| Formula | System | Method | Remark | (2+/0) charge transition level below the CBM [eV] | Energy separation E_C − E_T for the +2/0 transition, each charge state having made any downhill hop [eV] | E_C − ε(+2/0), both charge states at one site [eV] |
|---|---|---|---|---|---|---|
| O vacancy in low-density a-InGaZnO4 (density 5.53 g/cm³) | mean over sites | DD-PBE0 | a learned potential made the glass; not checked against measurements; some of its traps are shallow in r2SCAN, and may ionise in a larger cell | 0.54 | 0.43 | 0.63 |